First-principles data

r2SCAN+rVV10 run on SiO2 glass of ordinary density modelled by the bond-switching method, one NH3 molecule, at one cell's bottleneck, in a ring of 8 Si and 8 O atoms, centred 1.9 Å from the nearest atom of the undisturbed glass, closest contact N to Si 2.04 Å (remark: not checked against measurements; the glass is a bond-switching model) finished: barrier to permeation (highest point of the easiest path through the glass, relative to the free gas) = 0.45 eV, barrier to diffusion (highest point of the easiest path through the glass, relative to the lowest site) = 1.40 eV, zero-point correction to the barrier to permeation = 0.14 eV